Computed values

Sc at the Σ9 (221)[1-10] symmetric tilt grain boundary in bcc Mo, substituting for Mo, 1.12 solute atoms per nm² / DFT-r2SCAN / shortest Sc-Mo distance 2.80 Å / Bader charge of the Sc solute 1.49 e / expansion normal to the boundary, relative to the clean one 0.03 Å
one Sc atom on free-standing monolayer 1H-MoSe2 with O in place of one Se of the upper face, at its deepest site / r2SCAN+rVV10 / shortest Sc-Mo distance 2.67 Å